DFT (r2SCAN) run on ZrTi3NbN5 (space group I4mm), +3% biaxial strain in the (001) plane finished: volume = 10.8 Å³ per atom
DFT (PBEsol) run on GeSiC2 (space group P3m1), P3m1 order with 38% unlike pairs finished: volume = 11.2 Å³ per atom